Simulation summary

compound; system; theory; remark; C_Q (e²qQ/h) of ¹⁷O [MHz]
a-InGaZnO4 model prepared by cooling at 270 K/ps; "O atom (bonded to 1 In, 2 Ga and 1 Zn; 2.90 Å from the defect) at interstitial H (charge +1; as a hydroxyl; nearest metals Ga at 2.4 Å, Zn at 2.6 Å, Ga at 2.6 Å, In at 2.7 Å and In at 2.7 Å)"; LAK on r²SCAN geometries; "such values missed their lab check; a learned potential made the glass"; -2.83